Simulation summary

formula & symmetry & case & functional & spectral weight on magnetic ions normalised to the total at the poorer edge of the DMFT energy gap, assigned 0 if there is no gap or a broad band sets it [%] \\
\hline
Heusler Co$_2$MnGa & Fm$\bar{3}$m, no. 225 & double counting: fixed, kelvin: 600 & PBEsol+DMFT at 600 K with a fixed double counting & 0.0 \\